1. CoIrPt₂Si₂ (space group P4̄m2): LDA (remark: doubtful: it includes the strain energy of another functional's geometry) energy of mixing from CoPtSi and IrPtSi in the P4/nmm structure -8.691 meV/atom